Simulation summary

## bare amorphous HfO2, HfCl4 adsorbed on a full inhibitor layer of aniline (bound by aniline → C6H6N* + H*; 1.7 per nm²), 1.19 nm² cell, gas at 10 Pa
transition-state theory on ωB97M-V//r2SCAN+rVV10 results
remark: not checked against measurements; one patch of a glass that a learned potential made; with estimated vibrations
log10(θ) at adsorption-desorption equilibrium for the intact molecule, 250 °C, reactions ignored: 0.0

## bare W(110) surface, reaction Al(iBu)3 → Al(iBu)2* + iBu* (Al(iBu)3 = triisobutylaluminium) at a full inhibitor layer of (dimethylamino)trimethylsilane (bound by SiMe3(NMe2) → SiC5H14N* + ½ H2; 2.0 per nm²), less one molecule per cell,, supercell area of 1.48 nm²
rev-vdW-DF2//r2SCAN+rVV10 results
remark: not checked against measurements; from a constrained structure, not a true saddle
ΔE_TS (vs. separated reactants): -1.65 eV
inhibitor-induced shift in transition-state energy (inhibited minus uninhibited surface, each at its best site): 0.94 eV